Calculated properties

outward diffusion of N at the Mo(110) surface, the most weakly bound atom of an adsorbed layer of 5.3 N atoms/nm² (3 per cell), with the others left on the surface, from its most stable site up to 2.15 Å deep to that on the surface | RPBE + harmonic transition-state theory on rescaled rev-vdW-DF2 geometries and vibrations (remark: not checked against measurements) | rate constant at 200 °C expressed as log₁₀(k/s⁻¹): 5.0 | rate constant at 300 °C expressed as log₁₀(k/s⁻¹): 6.4 | rate constant at 400 °C expressed as log₁₀(k/s⁻¹): 7.4